{"compound": "MnSnCl6", "space_group": "No. 146", "method": "r2SCAN meta-GGA", "highest spin magnetic moment among all atomic sites [μ_B]": 4.405}
{"compound": "CdMnSe2", "space_group": "No. 8", "system": "+2.25% uniaxial deformation along [001], cell otherwise fixed", "method": "r2SCAN meta-GGA", "highest spin magnetic moment among all atomic sites [μ_B]": 4.258}